Calculated properties

hydroxylated α-cristobalite SiO2(101) (single silanols, 4.9 OH/nm²), reaction O-SiH2Me* + H2O → O-SiHMe(OH)* + H2 (co-reactant's ligand exchange; following O-H* + SiH3Me → O-SiH2Me* + H2; the grafted Si is bonded to one O of the surface), in-plane supercell area of 1.63 nm²
functional: HSE06-D3(BJ)//r2SCAN+rVV10 with a CCSD(T) cluster correction
remark: r2SCAN+rVV10 missed its lab check on barriers
ΔE‡ relative to the adsorbed reactants: 1.60 eV
ΔE_TS (vs. separated reactants): 0.98 eV
reverse activation energy relative to the adsorbed products: 2.40 eV

β-Si3N4(0001) surface with 6.0 NH2 groups and 6.0 NH groups per nm², etch step (*N)2GeF2 + HF(g) + H2O(g) → (*N)GeF3···*NH + H2O(g) (HF adding across the Ge-N back bond, with H2O as the proton's relay; once the site has reacted with 1 HF; Ge in place of the reacting Si atom; the site also has a dative bond to *NH2), simulation cell of 1.50 nm²
functional: rev-vdW-DF2//r2SCAN+rVV10
remark: r2SCAN+rVV10 missed its lab check on barriers; a higher saddle may lie on the way
reaction barrier measured from the adsorbed initial state: 0.98 eV

otherwise H-terminated Si(001)-(2×1) with rebonded SB steps, reaction SbH3(g) → SbH2* + H* (dissociative adsorption) at the two atoms of the upper terrace's last dimer (bare Si and bare Si), A = 4.73 nm² per surface cell
functional: r2SCAN+rVV10
remark: this method missed its lab check on barriers; a barrierless path may exist; a lower path may exist
activation energy with respect to the adsorbed reactant: 0.10 eV
energy of the transition state above the separated reactants: -0.23 eV
reverse activation barrier E_a(rev): 2.39 eV
overall energy barrier (largest rise from any state to a later one): 0.10 eV

Ge(111), with one H on each top Ge atom, etch step (*Ge)GeCl3 + H2O(g) → *GeH + GeCl3(OH)(g) (H2O breaking the last Ge-Ge back bond), 1.25 nm² cell
functional: RPBE//r2SCAN+rVV10
remark: r2SCAN+rVV10 missed its lab check on barriers
reaction barrier measured from the adsorbed initial state: 2.04 eV
ΔE_TS vs. isolated reactants: 2.07 eV
reverse activation energy relative to the adsorbed products: 1.64 eV
overall barrier height (greatest energy of any state above any preceding one, desorption steps included): 2.07 eV